Computed values

* Ba4PtLi (C2/m): PET-OMat-S (machine-learned potential) compression modulus 9 GPa
* Hf2Pd3Ag (P4mm): SevenNet-0 (machine-learned potential) compression modulus 151 GPa
* tetragonal ordered Sr$_{0.5}$Ca$_{0.5}$TiN$_{2}$ (P4mm, No. 99): DFT (PBEsol) compression modulus 137 GPa
* BaRh3Sn2 (P6/mmm): DFT (PBEsol) compression modulus 118 GPa
* orthorhombic Sr$_{4}$Al$_{5}$Zn (Amm2, No. 38): DFT (r2SCAN) compression modulus 25 GPa
* orthorhombic TiMo (Pmmn, No. 59): EAM (force field) compression modulus 166 GPa
* rhombohedral B$_{3}$N$_{2}$As (R32, No. 155): GFN1-xTB (tight binding) (remark: doubtful: it relaxed to a cell whose proportions differ from the given one's by over 8%) compression modulus 75 GPa
* orthorhombic Pd$_{3}$Zn (Cmmm, No. 65), on the lattice of Pd3Au: DFT (PBEsol) compression modulus 130 GPa
* rhombohedral Ta$_{5}$Cr$_{2}$ (R-3m, No. 166): PET-OMat-S (machine-learned potential) compression modulus 198 GPa
* SrIn5O8 (F-43m): MACE-MPA-0 (machine-learned potential) compression modulus 112 GPa
* TiNbSb (P4/nmm): DFT (r2SCAN) compression modulus 144 GPa
* monoclinic FeCoNi$_{4}$ (P2$_{1}$/m, No. 11): PET-OMat-S (machine-learned potential) compression modulus 178 GPa
* orthorhombic Hf$_{3}$Pt$_{5}$ (Pbam, No. 55): DFT (r2SCAN) compression modulus 208 GPa
* monoclinic InSbS (C2/m, No. 12): rev-vdW-DF2 compression modulus 18 GPa
* Pb3HfTi2O9 (Pm): MACE-MPA-0 (machine-learned potential) compression modulus 59 GPa
* Zr2NiAsP (P63/mmc): MACE-MPA-0 (machine-learned potential) compression modulus 170 GPa